First-principles data

Task: estimate the PBE result for ThRh intermetallic [Cmcm, #63].
Answer: cell volume per atom 23 Å^3/atom

Task: estimate the r²SCAN result for Rh2GaSn2 intermetallic [P-3m1, #164].
Answer: computed electronic band gap 0.0 eV

Q: What does RPBE harmonic vibrations give for a stack of Pt3Sn on rhenium on iridium (111) at T = 150 °C?
A: The metal–CO stretching wavenumber at the top site is 421 1/cm and the atop CO C-O stretch is 2051 1/cm.

Task: estimate the r²SCAN result for zirconium thallium nitride (Zr3Tl2N2) [R-3m, #166].
Answer: cell volume per atom 17 Å^3/atom

Task: estimate the r2SCAN+rVV10 result for MgH2F4 [P21/c, #14].
Answer: computed Eg (direct) 8.51 eV

Q: What does PBE give for the (211) surface of B2 TiOs [Pm-3m]?
A: The workfunction is 3.9 eV.

Task: estimate the DFT code (PBEsol) result for Si: the Si(001) surface with 2 Br and 2 Si added, structure 16c039.
Answer: relative energy (starting structure = 0) -2.03 eV

Q: What does HSE06 give for Rb2Si5O11 [C2, #5]?
A: The computed electronic band gap is 6.1 eV.

Q: What does r²SCAN give for Rh17Ge22 [I-42d]?
A: The E_f is -0.5 eV per atom.

Task: estimate the VASP (PBEsol) result for AlAs, doped with 10^19.12 cm⁻³ Be and 10^19.1 cm⁻³ Te, grown at 900 °C with anion share 0.34 (remark: in holes, at the solubility limit).
Answer: common logarithm of the doping limit per cubic centimetre 19.59

Q: What does HSE06 give for magnesium gallium sulfide [I-4, #82]?
A: The computed electronic band gap is 3.9 eV.

Task: estimate the r2SCAN+rVV10 result for LiGeBO4 [I-4, #82].
Answer: E_f -2.3 eV per atom